DFT results

LDA on r2SCAN+rVV10 geometries predicts that an unsupported 6-cation-layer (001) slab cleaved from ferroelectric o-HfO2 (Pca21) (polar c axis, 1×2 cell, 2 OH⁻ on the P+ face, 2 H⁺ on the P− face and 1 Ce_Hf per 52 Å², Ce in the P− surface cation layer) (remark: the same calculation in r2SCAN+rVV10 missed its lab check; includes a lasting rearrangement of the host with the dopants in the middle) has a segregation energy from the film's middle (negative if favorable) of -0.966 eV per Ce.